First-principles data

We ran r²SCAN on the 99Ru Mössbauer spectrum of Ru5WSc2B2 [P4/mbm, tetragonal] and found that its mean isomer shift against Ru metal is -0.12 mm/s.
When the 99Ru Mössbauer spectrum of RuV [Pmma, orthorhombic] is calculated with r²SCAN, the mean isomer shift against Ru metal is 0.09 mm/s.
We ran r²SCAN on the 99Ru Mössbauer spectrum of Al4PdRu3 [Pmmm, orthorhombic] and found that its mean isomer shift against Ru metal is -0.44 mm/s.
When the 99Ru Mössbauer spectrum of Ru6Nb5Zr [P2/m, monoclinic] is calculated with r²SCAN, the mean isomer shift against Ru metal is 0.01 mm/s.
We ran r²SCAN on the 99Ru Mössbauer spectrum of PdRu6P4 [P-6m2, hexagonal] and found that its mean isomer shift against Ru metal is -0.45 mm/s.
We ran r²SCAN on the 99Ru Mössbauer spectrum of RuFeV2Sb2 [Pm, monoclinic] and found that its mean isomer shift against Ru metal is -0.17 mm/s.
When the 99Ru Mössbauer spectrum of Ru6V5Mg [Immm, orthorhombic] is calculated with r²SCAN, the mean isomer shift against Ru metal is 0.02 mm/s.
We ran r²SCAN on the 99Ru Mössbauer spectrum of Ru3Zr2Hf [P4/mmm, tetragonal] and found that its mean isomer shift against Ru metal is -0.06 mm/s.
We ran r²SCAN on the 99Ru Mössbauer spectrum of Ga3Ru4Nb [Pmmm, orthorhombic] and found that its mean isomer shift against Ru metal is -0.47 mm/s.
When the 99Ru Mössbauer spectrum of Ru3VSc2 [Cmmm, orthorhombic] is calculated with r²SCAN, the mean isomer shift against Ru metal is -0.04 mm/s.
When the 99Ru Mössbauer spectrum of SnRu5Zr4 [P4/mmm, tetragonal] is calculated with r²SCAN, the mean isomer shift against Ru metal is -0.22 mm/s.
When the 99Ru Mössbauer spectrum of Ru6BaO12 [P4/n, tetragonal] is calculated with r²SCAN, the mean isomer shift against Ru metal is -0.36 mm/s.
When the 99Ru Mössbauer spectrum of Ru5MoSc2B2 [P4/mbm, tetragonal] is calculated with r²SCAN, the mean isomer shift against Ru metal is -0.11 mm/s.
We ran r²SCAN on the 99Ru Mössbauer spectrum of Zr5Ru4Ag [P4/mmm] and found that its mean isomer shift against Ru metal is -0.02 mm/s.
When the 99Ru Mössbauer spectrum of Zr5Ru4Au [P4/mmm] is calculated with r²SCAN, the mean isomer shift against Ru metal is -0.02 mm/s.
When the 99Ru Mössbauer spectrum of Ru2FeTa3 [Cmmm, orthorhombic] is calculated with r²SCAN, the mean isomer shift against Ru metal is 0.05 mm/s.